First-principles data

crystal & space group & case & theory & remark & result \\
\hline
interface between TiN(001) and lithium niobate-type LiTaO$_{3}$(11−20) & - & - & r²SCAN+rVV10 & - & equilibrium interfacial distance d$_{0}$ 1.91 Å \\
film of B1 LiF(100) on orthorhombic RbO(001), lattice match 4 & - & - & r²SCAN+rVV10 with HSE06 band edges & - & VBO (LiF relative to RbO) -7.67 eV; CBO (LiF relative to RbO) 0.679 eV \\
ScZr$_{2}$Bi & P4/mmm, no. 123 & partner: MgO(001) & r²SCAN & - & work of adhesion to the (001) face of MgO calculated with the r²SCAN meta-GGA 1.98 J m-2 \\
cubic BaS(100) deposited on PbFCl-type LaSF(001) & - & - & r²SCAN+rVV10 & - & work of separation W$_{sep}$ 0.349 J m-2; minimum interfacial distance 3.21 Å; interface dipole potential step ΔV -0.632 eV \\
a-BTaO$_{4}$ on top of GaN & - & - & r²SCAN with hybrid band edges & a learned potential made the glass & valence band discontinuity (barrier for holes) 1.66 eV \\
Ga$_{0.4375}$In$_{0.5625}$As–InP heterointerface, (001) orientation, at the in-plane lattice constant of InP & - & - & HSE06 with spin–orbit coupling & - & CBO (InP relative to Ga0.4375In0.5625As) 0.330 eV; VBO (Ga0.4375In0.5625As relative to InP) 0.453 eV; computed band gap of Ga0.4375In0.5625As 0.601 eV; computed band gap of InP 1.38 eV \\
TaS$_{2}$/monolayer antimonene junction & - & - & r²SCAN+rVV10 & - & ideal work of separation (unrelaxed) 0.313 J m-2; monolayer–substrate separation 3.26 Å; contact work function 6.11 eV; E$_{vac}$(with sheet) − E$_{vac}$(without sheet) -1.01 eV \\
Ga$_{0.375}$In$_{0.625}$As–Al$_{0.4375}$In$_{0.5625}$P heterointerface, (001) orientation, at the in-plane lattice constant of InP & - & - & HSE06 with spin–orbit coupling & - & CBO (Al0.4375In0.5625P relative to Ga0.375In0.625As) 0.761 eV; VBO (Ga0.375In0.625As relative to Al0.4375In0.5625P) 0.542 eV; computed band gap of Ga0.375In0.625As 0.536 eV; computed band gap of Al0.4375In0.5625P 1.84 eV \\
P63/mmc GaS(0001) on Ibam SiS2(100) & - & - & r²SCAN+rVV10 with HSE06 band edges & - & VBO (GaS relative to SiS$_{2}$) 0.818 eV; CBO (GaS relative to SiS$_{2}$) -0.781 eV \\
film of tetragonal Ga$_{2}$AsP(100) [zincblende (110)] on tetragonal MnF$_{2}$(110) & - & - & r²SCAN+rVV10 with HSE06 band edges & - & VBO (Ga$_{2}$AsP relative to MnF$_{2}$) 2.07 eV; CBO (Ga$_{2}$AsP relative to MnF$_{2}$) -0.987 eV \\
P-31m PbSb2O6(11-20) on R-3m MgB9N(0001), fit 2 & - & - & r²SCAN+rVV10 with HSE06 band edges & - & VBO (PbSb$_{2}$O$_{6}$ relative to MgB$_{9}$N) -2.43 eV; CBO (PbSb$_{2}$O$_{6}$ relative to MgB$_{9}$N) -1.57 eV \\
ZnMnO$_{2}$ & Pmc2$_{1}$, no. 26 & - & r²SCAN & - & heat of formation -1.76 eV/atom \\
orthorhombic SrGa$_{2}$Te$_{4}$(010) deposited on rhombohedral RbLaO$_{2}$(0001) & - & - & r²SCAN+rVV10 & - & work of separation W$_{sep}$ 1.19 J m-2; minimum interfacial distance 2.44 Å; interface dipole potential step ΔV 3.11 eV \\
film of cubic RbCl(100) on orthorhombic SrZnO$_{2}$(101) & - & - & r²SCAN+rVV10 with HSE06 band edges & - & VBO (RbCl relative to SrZnO$_{2}$) -1.81 eV; CBO (RbCl relative to SrZnO$_{2}$) 0.628 eV \\
Ta$_{3}$Ir electrode on a-Al$_{2}$O$_{3}$ & - & - & r²SCAN with HSE06 band edges & a learned potential made the glass; doubtful & Φ$_{Bp}$ 4.50 eV \\
Co$_{23}$B$_{6}$ & Fm-3m, no. 225 & - & r²SCAN & - & largest local moment 2.23 Bohr magnetons; magnetic polarization J 1.44 T; absolute value of the spin polarization at E$_{F}$ 54 %; energy gain of the FM state over the most stable alternative spin configuration 23 meV per magnetic atom \\
Ru$_{4}$Be$_{3}$Si & P4/mmm, no. 123 & (113) surface & r²SCAN & - & E$_{surf}$ 2.57 J m-2 \\
film of cubic NaCl(100) on palmierite-type Ba$_{3}$V$_{2}$O$_{8}$(01-15), lattice match 3 & - & - & r²SCAN+rVV10 with HSE06 band edges & - & VBO (NaCl relative to Ba$_{3}$V$_{2}$O$_{8}$) -0.0700 eV; CBO (NaCl relative to Ba$_{3}$V$_{2}$O$_{8}$) 1.27 eV \\
film of cubic C(110) on monoclinic As$_{2}$Se$_{3}$(010) & - & - & r²SCAN+rVV10 with HSE06 band edges & - & VBO (C relative to As$_{2}$Se$_{3}$) -0.626 eV; CBO (C relative to As$_{2}$Se$_{3}$) 2.71 eV \\
Hf$_{3}$Ta$_{5}$C$_{4}$ & Pmc2$_{1}$, no. 26 & - & r²SCAN & - & shear modulus 131 GPa; tensile modulus 330 GPa \\
ordered Ba$_{0.5}$Sr$_{0.5}$O & R-3m, no. 166 & - & r²SCAN & - & total magnetic moment per atom 0.00 μB per atom \\
Re(0001)/monolayer GeSe junction & - & - & r²SCAN+rVV10 with HSE06 band edges & the sheet didn't stay whole; this method failed a lab check: a barrier's change between two contacts, against spectra & Φ$_{Bn}$ 0.901 eV; Φ$_{Bp}$ 0.969 eV \\
film of cubic InSb(110) on orthorhombic RbO(011) & - & - & r²SCAN+rVV10 with HSE06 band edges & - & VBO (InSb relative to RbO) 0.152 eV; CBO (InSb relative to RbO) -3.26 eV \\
YHfZr7Al3 & Cmmm & - & r²SCAN & - & ρ$_{calc}$ 6.37 g/cc; decomposition energy (negative if stable) 57 meV/atom; cohesion energy 5.34 eV/atom; electronic density of states at the Fermi level N(E$_{F}$) 0.90 per eV per atom \\
In0.125Ga0.875As/In0.5625Al0.3125Ga0.125P on In0.125Ga0.875As(001) & - & - & HSE06 with spin–orbit coupling & - & VBO (In$_{0.125}$Ga$_{0.875}$As relative to In$_{0.5625}$Al$_{0.3125}$Ga$_{0.125}$P) 0.635 eV; computed band gap of In$_{0.125}$Ga$_{0.875}$As 1.05 eV \\
C49 ZrSi$_{2}$(001)/cubic BN(110) contact & - & - & r²SCAN+rVV10 with HSE06 band edges & this method failed a lab check: a barrier's change between two metals on one substrate & Φ$_{Bn}$ 3.19 eV; Φ$_{Bp}$ 2.60 eV \\
trigonal TiSe$_{2}$(0001) deposited on t-ZrO$_{2}$(101) & - & - & r²SCAN+rVV10 & - & minimum interfacial distance 3.13 Å; interface dipole potential step ΔV -0.500 eV \\
TiO$_{2}$(101) (P4$_{2}$/mnm) deposited on high-temperature BaSiO$_{3}$(001) & - & - & r²SCAN+rVV10 & - & work of separation W$_{sep}$ 1.21 J m-2; minimum interfacial distance 2.03 Å; interface dipole potential step ΔV 2.72 eV \\
tetragonal WSi$_{2}$(110)/cubic SiGe(110) contact, lattice match 2 & - & - & r²SCAN+rVV10 with HSE06 band edges & this method failed a lab check: a barrier's change between two metals on one substrate & Φ$_{Bn}$ 0.856 eV; Φ$_{Bp}$ 0.153 eV \\
trigonal Sc$_{2}$C(0001) deposited on B1 LiF(100) & - & - & r²SCAN+rVV10 & - & minimum interfacial distance 2.38 Å; interface dipole potential step ΔV 3.14 eV \\
CsCl-type TbMg(100) deposited on t-ZrO$_{2}$(100) & - & - & r²SCAN+rVV10 & - & minimum interfacial distance 2.26 Å; interface dipole potential step ΔV 0.616 eV \\
face-centered cubic Pt(111) deposited on cubic ZrO$_{2}$(111), lattice match 2 & - & - & r²SCAN+rVV10 & this method failed a lab check: work of separation & work of separation W$_{sep}$ 1.07 J m-2 \\